Computed values

With DFT (r2SCAN), we obtain for BaS2SeTi [C2221] (remark: has imaginary modes) a minimum phonon frequency (negative if imaginary) of -49 1/cm.
With DFT (r2SCAN), we obtain for Ba3Nb5O15 [P4/mbm] (remark: has imaginary modes) a minimum phonon frequency (negative if imaginary) of -61 1/cm.
Calculations on Bi2O5Zr [Pnma] with DFT (r2SCAN) (remark: has imaginary modes) yield a minimum phonon frequency (negative if imaginary) of -19 1/cm, a maximum phonon wavenumber of 636 1/cm and an ω_LO,max at Γ of 636 1/cm.
With DFT (r2SCAN), we obtain for Ca2GaO6Ta [C2/m] (remark: has imaginary modes) a minimum phonon frequency (negative if imaginary) of -118 1/cm and a maximum phonon wavenumber of 847 1/cm.
Calculations on F3InSn [Cm] with r²SCAN+rVV10 (remark: has imaginary modes) yield a minimum phonon frequency (negative if imaginary) of -31 1/cm, a maximum phonon wavenumber of 478 1/cm and an ω_LO,max at Γ of 478 1/cm.
Calculations on rhombohedral pyrochlore La3O14Sb3Zn2 with DFT (r2SCAN) (remark: has imaginary modes) yield a minimum phonon frequency (negative if imaginary) of -75 1/cm and a maximum phonon wavenumber of 761 1/cm.
Calculations on LaInOSe2 [Aem2] with DFT (r2SCAN) (remark: has imaginary modes) yield a minimum phonon frequency (negative if imaginary) of -41 1/cm, a maximum phonon wavenumber of 516 1/cm and an ω_LO,max at Γ of 516 1/cm.
Calculations on SrBi5O9 [P1] with r²SCAN+rVV10 (remark: has imaginary modes) yield a minimum phonon frequency (negative if imaginary) of -68 1/cm, a maximum phonon wavenumber of 669 1/cm and an ω_LO,max at Γ of 663 1/cm.